I atom loss from gaseous HfCl₃I to form HfCl₃ was studied in ωB97M-V//ωB97X-D3(BJ) (remark: not checked against measurements), where its ΔE_diss(0 K) equals 3.59 eV. An O atom (bonded to 1 In, 1 Ga and 1 Zn; 3.81 Å from the defect) at an O vacancy (charge 0; the missing O was bonded to 3 In; nearest metals In at 1.9 Å, In at 2.0 Å, In at 3.0 Å, Zn at 3.3 Å and In at 3.6 Å) in low-density a-InGaZnO₄ (ρ = 4.75 g/cm³) was studied in DFT-r2SCAN (remark: such values missed their lab check; a learned potential made the glass), where its ¹⁷O quadrupolar coupling constant C_Q equals 4.95 MHz and its ηQ equals 0.30. an unsupported (110) nanosheet comprising 6 cationic layers of t-Hf₀.₅Zr₀.₅O₂ (P42/nmc) (3.6 x 3.6 x 5.2 Å reference cell for hkl, interleaved Hf and Zr planes, top and bottom surfaces each with 2 NH₃ adsorbed per 26 Å² cell) was studied in LDA on r2SCAN+rVV10 geometries (remark: not checked against measurements), where its ΔE_bulk of the parent phase relative to the m-phase (P21/c) equals 84.7 meV per cation. Within DFT-r2SCAN, a vacant In site neighboring Si incorporated on the In sublattice in c-In₂O₃ (at the global minimum of its migration energy profile) (remark: a rival form or path lies close; not checked against measurements) is found to have a relaxation volume for q = -2, EF at the VBM of 0.1 Å^3 and a relaxation volume at charge -2, Fermi level at the bottom of the conduction band of -10.7 Å^3. Within DFT-r2SCAN, an In atom (with a share of the trapped electrons; neighbours O at 2.11, 2.18, 2.26 and 2.40 Å; nearest metal In at 3.18 Å; 1.63 Å from the defect) at an O vacancy (charge 0; the missing O was bonded to 2 In and 1 Ga; nearest metals In at 1.6 Å, In at 1.8 Å, In at 2.7 Å, Ga at 2.8 Å and Ga at 3.4 Å) in non-crystalline In–Ga–Zn oxide with [In]:[Ga]:[Zn] = 2:1:1 (remark: a learned potential made the glass) is found to have a change in s-orbital occupation in the atomic sphere relative to the same atom in the defect-free structure of 0.09. Within DFT-HSE06, As on Si's site next to a vacancy of O in alpha-quartz SiO2 [P3221] (net spin 1 μB at charge 0 and 0 μB at charge -1) (remark: such barriers missed their lab check, and real ones can be far lower) is found to have a classical electron trapping barrier from configuration-coordinate potential energy curves, defect charge 0 before capture of 0.14 eV, a Marcus-theory energy barrier to electron capture, initial charge 0 of 0.12 eV and a Marcus activation energy for hole capture by the defect in charge state -1 of 2.32 eV. The exchange of a solute Ru atom with a neighboring Al vacancy in Al [Fm-3m] (d = 2.83 Å, Δ(x, y, z) = (0, 0.5, 0.5) in fractional coordinates) was studied in RPBE + a wind-force scattering model (remark: the same calculation in r2SCAN missed its lab check), where its electron-wind coefficient K = Z*_wind ρ for current along the jump (negative for a push along the electron flow) equals -923 μΩ cm. An O atom (bonded to 4 Zn; 3.14 Å from the defect) at interstitial H (charge +1; as a hydroxyl; nearest metals Ga at 2.4 Å, Zn at 2.5 Å, Zn at 2.5 Å, Zn at 2.6 Å and Zn at 2.8 Å) in amorphous Ga-Zn oxide (Ga:Zn = 1:2) was studied in LAK on r2SCAN geometries (remark: such values missed their lab check; a learned potential made the glass; includes a lasting rearrangement of the glass), where its ¹⁷O quadrupolar coupling constant C_Q equals -1.87 MHz. The reaction Zr-O + H2O → Zr-OH + H-O of one molecule with one Zr-O bond in ZrO₂ glass (single typical site: bond length 2.05 Å, Zr under attack with 7 O neighbors, departing O with 3 Zr neighbors and angles to the bond of 98° and 140°) was studied in rev-vdW-DF2 on r2SCAN+rVV10 geometries (remark: barely checked against measurements; a learned potential made the glass; other bonds change too; probably about 0.2 eV too low, to judge by coupled cluster on molecules; the search is unsure in glasses with a metal; the attacked bond doesn't fully break), where its ΔE‡ (relative to the separated gas molecule and glass) equals 1.72 eV and its transition-state energy above the molecule's lowest state beside the bond equals 0.17 eV. A C atom (bonded to H and 2 C, and to Ru of the surface; C-C 1.44 Å, C-surface Ru 2.17 Å; one of 2 alike) of intact adsorbed PhSH on clean Ru(0001) surface (θ = 0.99 nm⁻²) was studied in RPBE ΔSCF on r2SCAN+rVV10 geometries (remark: its lab check passed, but had no case like this; at best metastable, as a reacted form is lower), where its BE(C 1s) relative to the Fermi edge with single-line experimental calibration equals 284.28 eV. Within harmonic transition-state theory on RPBE//rev-vdW-DF2, the bond scission of adsorbed Ru(PF₃)₂ that gives Ru(PF₃)* and PF₃* on the Al-terminated (100) surface of RuAl (remark: an adsorbate has partly split) is found to have a log10 of the backward rate constant in site⁻¹ s⁻¹ at 300 °C and unit coverages of 0.3. An O atom (neighbours In at 2.05 Å (which has 4 O), Zn at 2.06 Å (4 O), In at 2.16 Å (5 O), In at 2.38 Å (6 O); 2.68 Å from the defect) at interstitial H (charge 0; as H on metal; nearest metals Zn at 1.7 Å, Ga at 3.0 Å, Zn at 3.4 Å, In at 3.4 Å and In at 3.5 Å) in non-crystalline In–Ga–Zn oxide with [In]:[Ga]:[Zn] = 2:1:2 was studied in DFT-r2SCAN (remark: a learned potential made the glass; the structure isn't a minimum in HSE06; this form is never the stable one in HSE06), where its l = 0 component of the spin population in the atom's PAW augmentation sphere equals 0.004 electrons and its np↑ − np↓ within the atomic PAW sphere equals 0.075 electrons. Within PBEsol ΔSCF on r2SCAN+rVV10 geometries, a C atom (in C5H3F6O2; bonded to H, O and 2 C) of reacted hexafluoroacetylacetone (enol) (turned into C5H3F6O2 (with H from the slab, on Si)) on H-terminated Si(100)-(2×1) (one H per dimer atom) (θ = 0.85 nm⁻²) (remark: its lab check passed, but had no case like this; other products may be lower) is found to have a C 1s binding energy (referenced to the vacuum level of the adsorbate-free surface, calibrated to one measured line) of 291.89 eV. vacant O site in amorphous In–Ga–Zn oxide (In:Ga:Zn = 2:1:3) (simulation cell of 162 atoms, sample ID 2) was studied in HISS (remark: a learned potential made the glass; not checked against measurements), where its E_CBM − ε(+2/0), each charge state in its own ground-state site equals -0.07 eV. Within HISS, a C vacancy (V_C) near the interface of SiO₂ with the polar basal faces of 4H-SiC (6.4 Å into the 4H-SiC from interface 1, the Si face, (0001), of 4H-SiC against SiO2, at a site bonded to 4 Si, Fermi level at the VBM of 4H-SiC, against graphite) (remark: one site in one model; not checked against measurements) is found to have a formation energy for a defect charge of +2 of 1.40 eV, a formation energy for a defect charge of +1 of 3.31 eV, a formation energy for a defect charge of 0 of 5.28 eV, a formation energy for a defect charge of -1 of 8.40 eV and a formation energy for a defect charge of -2 of 11.58 eV. Within DFT (LDA), wurtzite GaN with Ge on 12.5% of the cation sites and compensating vacancies on 4.17% of the cation sites (stress-free, one quasi-random Ga40Ge6N48 cell) (remark: not checked against measurements) is found to have a κ⊥ (static, perpendicular to c, fixed strain) of 9.99 and a static dielectric tensor component ε33 at fixed strain of 11.02. Within DFT-r2SCAN, InP [F-43m] (stretched along [111] with all other stress components relaxed to a constant 4 GPa hydrostatic pressure, stress and strain in excess of their hydrostatic values) (remark: past the first instability in r2SCAN) is found to have an In-P bond length (most elongated bond of this type) under a tensile strain of 17.5% of 2.832 Å, an In-P bond length (most elongated bond of this type) under a tensile strain of 20% of 2.924 Å and an In-P bond length (most elongated bond of this type) under a tensile strain of 22.5% of 3.031 Å. the hcp Ru(0001) / 4 atomic planes of hcp Ti(0001) / hcp Ru(0001) junction (lowest layer named first, shared in-plane supercell holding 16:13:16 surface cells, peak strain 1.5%, angle between close-packed rows across the lower interface 14°, across the upper 14°) was studied in DFT-r2SCAN (remark: an idealized interface), where its interlayer separation d (Ti/upper Ru) equals 2.15 Å and its shortest Ti–Ru bond length at the upper Ti/Ru interface equals 2.30 Å. Within RPBE//rev-vdW-DF2, CoAl(110), Al/Co-terminated: C₂H₂* → 2 CH* is found to have an ETS − EIS, with the adsorbed reactant as initial state of 1.63 eV and a saddle-point energy with respect to the gaseous reactant of -0.68 eV. A vacant Mg site neighboring Li incorporated on the Mg sublattice in MgO [Fm-3m] (minimum-energy configuration at every charge state) was studied in DFT-HSE06 (remark: the pair may not be bound; the supercell may bias an open shell's anisotropy; not checked against measurements), where its hydrostatic strain-induced shift in formation energy for charge state q = -2 at ΔV/V = -1.5%, with EF at the valence band maximum equals 68 meV, its hydrostatic strain-induced shift in formation energy for charge state q = -2 at ΔV/V = +1.5%, with EF at the valence band maximum equals -79 meV, its ΔEf at -2% biaxial strain in the (001) plane, lowest-energy defect orientation, q = -2, EF = E_VBM equals -55 meV, its ΔEf at +2% biaxial strain in the (001) plane, lowest-energy defect orientation, q = -2, EF = E_VBM equals -271 meV, its ΔE_form (-1% strain, uniaxial stress ∥ [110], q = -2, EF at VBM, most stable orientation) equals -65 meV and its ΔE_form (+1% strain, uniaxial stress ∥ [110], q = -2, EF at VBM, most stable orientation) equals -147 meV. Al/Sc-terminated Al₃Sc(111): AlH(N(CH₃)₂)* -> AlH* + N(CH₃)₂* was studied in r2SCAN+rVV10//rev-vdW-DF2 (remark: the same calculation in rev-vdW-DF2 missed its lab check), where its ETS − EIS, with the adsorbed reactant as initial state equals 1.45 eV. the gas-phase dissociative electron attachment e⁻ + SnCl3(StBu) → SnCl2(StBu) + Cl⁻ was studied in ωB97M-V//ωB97X-D3(BJ) (remark: not checked against measurements), where its thermodynamic energy threshold E_thr at 0 K equals 0.04 eV. As incorporated on the Li sublattice in ferroelectric NbLiO₃ was studied in DFT-HSE06 (remark: this charge state isn't settled), where its nearest-neighbor As-O distance (charge state +4) equals 1.82 Å, its magnitude of the As displacement from its lattice site for defect charge +4 equals 0.21 Å, its nearest-neighbor As-O distance (charge state +2) equals 1.88 Å and its magnitude of the As displacement from its lattice site for defect charge +2 equals 0.22 Å. Within r2SCAN + T-matrix, Au incorporated on the Zn sublattice in wurtzite ZnO [P6₃mc] (q = -1, Au displaced from the lattice site after relaxation) (remark: not checked against measurements; the defect's scattering is probably a little low; a weak resonance can come from the cell's size) is found to have a ν_res for phonon scattering of 1.5 THz.